tantalum nitride [P-6m2], isolated 1.27 nm thick (10-10) slab, 10 atomic layers thick, inequivalent surfaces, Ta termination on top by PBEsol on rescaled r2SCAN geometries (remark: a slightly lower magnetic state may exist) -> electronic density of states at the Fermi energy, N(EF) 0.351 states/(eV atom)
Rh [Fm-3m], randomly placed P atoms on Rh sites, 5.8 per 100 lattice sites by r2SCAN on PBEsol geometries -> electronic density of states at the Fermi energy, N(EF) 1.1 states/(eV atom)
IrAl [Pm-3m], randomly distributed O interstitials, concentration of 11.8 per 100 host sites by r2SCAN on PBEsol geometries (remark: a cell changed shape, which a film might not allow; not fully relaxed) -> electronic density of states at the Fermi energy, N(EF) 0.20 states/(eV atom)
structurally amorphous Mo30Si45O25, liquid-quenched by DFT-PBEsol (remark: its elements have begun to separate, so it may depend on the cell's size; a learned potential made the glass) -> Fermi-level density of states 0.34 states/(eV atom)
iridium monosilicide [Pnma], free-standing [100] nanowire (d = 0.95 nm), 28-atom Ir14Si14 repeat unit by DFT-r2SCAN -> electronic density of states at the Fermi energy, N(EF) 0.585 states/(eV atom)
Ru [P63/mmc], free-standing 0.64 nm thick (0001) film, 3 atomic layers, with 7.9 O atoms/nm² adsorbed in an ordered layer on the top face by PBEsol on rescaled r2SCAN geometries -> N(EF) per atom of the conductor 1.02 states/(eV atom)
copper [Fm-3m], free-standing [100] nanowire (d = 1.35 nm), 45 atoms in one repeat length by DFT-r2SCAN -> electronic density of states at the Fermi energy, N(EF) 0.279 states/(eV atom)
tungsten carbide [P-6m2], chlorine atoms randomly occupying carbon lattice sites, concentration 24% on the carbon sublattice, 11.8 per 100 sites overall by r2SCAN on PBEsol geometries -> electronic density of states at the Fermi energy, N(EF) 0.37 states/(eV atom)
cobalt disilicide [Fm-3m], randomly distributed C interstitials, concentration of 2.9 per 100 lattice sites, initially placed at the site identified by a DFT search by DFT-PBEsol (remark: the interstitials may not be on their most stable site) -> electronic density of states at the Fermi energy, N(EF) 0.30 states/(eV atom)
niobium arsenide [I41md], isolated 0.59 nm thick (001) slab, 4 atomic layers thick, inequivalent surfaces, Nb-terminated top covered by an ordered hydrogen overlayer at 8.3 atoms nm⁻² by PBEsol on rescaled r2SCAN geometries (remark: functionals differ widely on its moments) -> N(EF) per atom of the conductor 0.898 states/(eV atom)
titanium nitride [Fm-3m], isolated 1.2 nm thick (110) slab, 8 monolayers by DFT-r2SCAN -> electronic density of states at the Fermi energy, N(EF) 0.479 states/(eV atom)
RuAl [Pm-3m], free-standing 1.9 nm thick (110) film, 9 atomic layers by PBEsol on rescaled r2SCAN geometries (remark: functionals differ widely on its moments) -> electronic density of states at the Fermi energy, N(EF) 0.882 states/(eV atom)